{"compound": "BaMg2FeH8 (10-10) surface", "space_group": "P-3m1", "system": "film thickness 3.9 Å", "method": "DFT-LDA", "surface energy per unit area [J/m²]": 0.63}
{"compound": "RuRh8 (100) surface", "space_group": "I4/mmm", "system": "film thickness 8.0 Å", "method": "PET-OMat-S (machine-learned potential)", "surface energy per unit area [J/m²]": 2.35}
{"compound": "HfSnO4", "space_group": "P2/c", "system": "(001) surface, 10.5 Å film", "method": "SevenNet-0 (machine-learned potential)", "surface energy per unit area [J/m²]": 1.33}
{"compound": "MgPtPd4 (100) surface", "space_group": "Cmmm", "system": "film thickness 5.9 Å", "method": "DFT (r2SCAN)", "surface energy per unit area [J/m²]": 1.74}
{"compound": "SrAg3Ga", "space_group": "I4mm", "system": "(100) surface, 9.4 Å film", "method": "optB88-vdW", "remark": "doubtful: it includes the strain energy of another functional's geometry", "surface energy per unit area [J/m²]": 0.81}
{"compound": "LaRu2SiAs (100) surface", "space_group": "I4mm", "system": "film thickness 8.4 Å", "method": "r2SCAN+SOC", "remark": "doubtful: it includes the strain energy of another functional's geometry", "surface energy per unit area [J/m²]": 1.78}
{"compound": "FeIr5 (010) surface", "space_group": "Cm", "system": "film thickness 8.1 Å", "method": "hybrid DFT (HSE06)", "remark": "doubtful: it includes the strain energy of another functional's geometry", "surface energy per unit area [J/m²]": 2.99}
{"compound": "SnGe2Se2Te (110) surface", "space_group": "Cmc21", "system": "film thickness 11.4 Å", "method": "PET-OMat-S (machine-learned potential)", "surface energy per unit area [J/m²]": 0.07}
{"compound": "ordered Zr0.5Ti0.5NbN2 (11-20) surface", "space_group": "P3m1", "system": "film thickness 4.5 Å", "method": "DFT (r2SCAN)", "surface energy per unit area [J/m²]": 2.59}
{"compound": "Na2TiTeO6 (11-20) surface", "space_group": "R-3", "system": "film thickness 5.4 Å", "method": "DFT-LDA", "remark": "doubtful: it includes the strain energy of another functional's geometry", "surface energy per unit area [J/m²]": 1.08}
{"compound": "MgZrPd2 (110) surface", "space_group": "Fm-3m", "system": "film thickness 11.4 Å", "method": "mBEEF", "surface energy per unit area [J/m²]": 1.36}
{"compound": "Sc2O (11-20) surface", "space_group": "P-3m1", "system": "film thickness 4.8 Å", "method": "DFT-LDA", "remark": "doubtful: it includes the strain energy of another functional's geometry", "surface energy per unit area [J/m²]": 1.67}